Calculations on VCrI4 (P-1) with r2SCAN+U+rVV10 yield a hole mass (at 7° from [101]) of 0.86 m_e and a hole mass (at 9° from [10−1]) of 13 m_e.